Calculated properties

TiPdGe [P-6m2]; r2SCAN; phonon-limited basal-plane resistivity at 300 K: 41.21 uOhm cm; phonon-limited resistivity along the c axis at 300 K: 14.18 uOhm cm; electron-phonon interaction constant lambda: 0.260; mean free path of electrons at 300 K: 7.846 nm